Task: estimate the r²SCAN result for Mg3CdHgSeTe4 [Cm].
Answer: electron effective mass 0.18 m₀

Task: estimate the r²SCAN result for Ba3WO6 [C2/m].
Answer: electron effective mass 0.76 m₀

Q: What does PBEsol+D3 give for Li2Be2PBi [P4mm] (remark: doubtful)?
A: The electron effective mass is 0.73 m₀.

Task: estimate the PBEsol result for AgAlSTe [I212121].
Answer: electron effective mass 0.17 m₀